First-principles data

tetragonal FeRbSe2 in I-4m2 by HSE06 => formation energy from the elements -0.86 eV per atom
monoclinic BaLaNbO6V in C2/m by r²SCAN => formation energy from the elements -3.20 eV per atom
hexagonal GaNi3Sb in P-6m2 by r²SCAN => net spin moment 0.00 Bohr magnetons per atom
tetragonal FeO6Ru2 in P42/mnm by r²SCAN => maximum on-site magnetic moment 3.66 μB, magnetic polarization J 0.00 T, magnitude of the spin polarisation P at the Fermi energy 0.0 %, energy change from FM to the most stable non-FM ordering -61 meV per magnetic atom
TiMnH4 in R-3m by r²SCAN => crystallographic density Dx 4.12 g/cm3, energy above the convex hull of competing phases -9 meV atom⁻¹, E_coh 3.18 eV per atom, electronic density of states at the Fermi level N(EF) 0.20 per eV per atom
tetragonal CoCr in P4/mmm by PBE => crystallographic density Dx 8.48 g/cm3, energy above the convex hull of competing phases 38 meV atom⁻¹, E_coh 4.53 eV per atom, electronic density of states at the Fermi level N(EF) 0.74 per eV per atom
MnOBr in P21/m by r2SCAN+rVV10 => net spin moment 0.00 Bohr magnetons per atom
trigonal H6IrLiTl2 in P-3m1 by r²SCAN => atomic volume 13.4 Å^3/atom
tetragonal AuPdPt in P4/nmm by r²SCAN => atomic volume 15.9 Å^3/atom
orthorhombic FeLiS2 in Pna21 by r²SCAN => maximum on-site magnetic moment 3.45 μB, magnetic polarization J 0.00 T, energy change from FM to the most stable non-FM ordering -479 meV per magnetic atom
rhombohedral InKO2 in R-3m by PBE => calculated bandgap energy 2.10 eV
inverse trirutile Cr2O6W by HSE06 => calculated minimum direct band gap 3.15 eV, crystallographic density Dx 6.87 g/cm3; vs observed: density 6680 kg/m³
TiNbSe2 in P-3m1 by r²SCAN => rigidity modulus 84 GPa, tensile modulus 210 GPa
C1b AuMnSn, transition: Curie by PBE linear response => linear-response Curie–Weiss temperature ΘCW 897 K, magnon band width W_mag (linear-response method) 137 meV
monoclinic MnO4V in C2/c by PBE => atomic volume 12.7 Å^3/atom
MgV2O4 in P21/c by r2SCAN+U => calculated minimum direct band gap 1.45 eV
cubic HfRe in Pm-3m by r²SCAN => formation energy from the elements -0.34 eV per atom
orthorhombic GeO2 in Pnma by r2SCAN+rVV10 => rigidity modulus 85 GPa, tensile modulus 217 GPa; vs observed: GeO2 (amorphous, vitreous): Young's modulus 43.3 GPa (298 K); GeO2 (rutile, P42/mnm): shear modulus 150.9 GPa (293 K, Hill average of single-crystal elastic constants, ultrasonic pulse)
hollandite Ir4KO8 in C2/m by r²SCAN (remark: the magnetic order is undecided) => net spin moment 0.00 Bohr magnetons per atom
CaFeO3 in P21/c by PBE0 => calculated bandgap energy 1.67 eV
hexagonal CrNbO2 in P-6m2 by r²SCAN => net spin moment 0.00 Bohr magnetons per atom
Ni7Cr2O10 in C2/m by r2SCAN+U => atomic volume 9.6 Å^3/atom
tetragonal Ba2CoH5 in I4mm by r²SCAN => crystallographic density Dx 4.60 g/cm3, energy above the convex hull of competing phases 47 meV atom⁻¹, E_coh 3.06 eV per atom, electronic density of states at the Fermi level N(EF) 0.07 per eV per atom
Th2Rh3Si5 in Ibam by PBE => crystallographic density Dx 8.74 g/cm3, energy above the convex hull of competing phases -46 meV atom⁻¹, E_coh 6.26 eV per atom, electronic density of states at the Fermi level N(EF) 0.34 per eV per atom